Computed values

| Compound | Space group | Case | Functional | Remark | Result |
|---|---|---|---|---|---|
| amorphous HfO2 with 6.7 OH per nm² | - | reaction O-H* + Hf(OtBu)4 → O-Hf(OtBu)3* + tBuOH (Hf(OtBu)4 = tetrakis(tert-butoxo)hafnium) at a full inhibitor layer of bis(dimethylamino)dimethylsilane (bound by SiMe2(NMe2)2 + H* → SiC4H12N* + C2H7N; 1.7 per nm²), 1.19 nm² cell, gas at 10 Pa | transition-state theory on optB88-vdW//r²SCAN+rVV10 | not checked against measurements; a higher saddle may lie on the way; a surface atom is drawn up, over an unknown barrier; an unconfirmed saddle; one patch of a glass that a learned potential made; with estimated vibrations | log10 of the backward rate constant (s⁻¹) at 250 °C 12.6; log10 of the reaction probability per impingement at T = 250 °C -9.7 |
| cubic InP | F-43m, no. 216 | manganese substituting for indium (MnIn) | r²SCAN+rVV10 | - | unpaired electron count at charge 0 4; unpaired electron count at charge -1 5; μ_Mn in the PAW sphere at defect charge state q = 0 4.03 μB; μ_Mn in the PAW sphere at defect charge state q = -1 4.18 μB |